Calculated properties

## monoclinic ordered In0.6Al0.2Ga0.2As (Cm), +1% uniaxial strain along [010], other dimensions held
PBEsol results
mean distance to the nearest neighbour: 2.517 Å
shortest distance from Al to its first shell of neighbours: 2.457 Å
longest distance from Al to its first shell of neighbours: 2.496 Å

## BaTeSe (Fmmm), +1% biaxial strain in the (010) plane, other dimensions held
PBEsol results
mean distance to the nearest neighbour: 2.893 Å
shortest distance from Te to its first shell of neighbours: 2.767 Å
longest distance from Te to its first shell of neighbours: 2.767 Å

## orthorhombic ordered SnCdSe0.5Te1.5 (Pmm2), +2.4% uniaxial strain along [001], other dimensions held
rev-vdW-DF2 results
mean distance to the nearest neighbour: 3.005 Å
shortest distance from Sn to its first shell of neighbours: 2.887 Å
longest distance from Sn to its first shell of neighbours: 3.324 Å

## WCrO6 (P21), +3.6% shear strain between [001] and [100]
PBEsol results
mean distance to the nearest neighbour: 1.714 Å
shortest distance from W to its first shell of neighbours: 1.783 Å
longest distance from W to its first shell of neighbours: 2.141 Å

## trigonal GaAlNAs (P3m1), -3% biaxial strain in the (0001) plane, other dimensions held
r2SCAN results
mean distance to the nearest neighbour: 2.029 Å
shortest distance from N to its first shell of neighbours: 1.864 Å
longest distance from N to its first shell of neighbours: 1.864 Å

## CuAu-ordered GaSb0.5As0.5, +3.38% shear strain between [110] and [001]
PBE results
mean distance to the nearest neighbour: 2.552 Å
shortest distance from Ga to its first shell of neighbours: 2.523 Å
longest distance from Ga to its first shell of neighbours: 2.666 Å

## orthorhombic HfGe2 (Cmcm), +1.5% shear strain between [010] and [001]
PBEsol results
mean distance to the nearest neighbour: 2.660 Å
shortest distance from Ge to its first shell of neighbours: 2.581 Å
longest distance from Ge to its first shell of neighbours: 2.869 Å

## B20 MnSi, +1.6% uniaxial strain along [111], other dimensions held
PBEsol results
mean distance to the nearest neighbour: 2.270 Å
shortest distance from Si to its first shell of neighbours: 2.264 Å
longest distance from Si to its first shell of neighbours: 2.805 Å

## Bi2SbAsSe3Te3, two-dimensional crystal, -2% biaxial strain in its plane
PBEsol results
mean distance to the nearest neighbour: 2.802 Å
height between the outermost atoms: 7.432 Å
shortest distance from Bi to its first shell of neighbours: 2.811 Å
longest distance from Bi to its first shell of neighbours: 3.235 Å

## tetragonal YAg2 (I4/mmm), on the lattice of ScAg2
PBE results
mean distance to the nearest neighbour: 2.907 Å
mean distance from the Y site to its 10 nearest neighbours: 2.954 Å

## trigonal InGaAlP3 (P3m1), -3% biaxial strain in the (0001) plane, other dimensions held
PBE results
mean distance to the nearest neighbour: 2.376 Å
shortest distance from Al to its first shell of neighbours: 2.339 Å
longest distance from Al to its first shell of neighbours: 2.367 Å

## orthorhombic SrSnO3 (Imma), +1.5% biaxial strain in the (001) plane, other dimensions held
PBE results
mean distance to the nearest neighbour: 2.187 Å
shortest distance from Sn to its first shell of neighbours: 2.097 Å
longest distance from Sn to its first shell of neighbours: 2.112 Å